Calculated properties

Cleavage through a sheet of Si on N sites in the (100) plane of TiN in Fm-3m (2.79 Si per nm² or 1 per 4 primitive cells of the plane, neutral cell, cut between atomic planes 2.12 Å apart, with Ti and N outermost on both sides) was studied in r2SCAN, where its traction at a rigid opening displacement of 2.2 Å equals 2.44 GPa.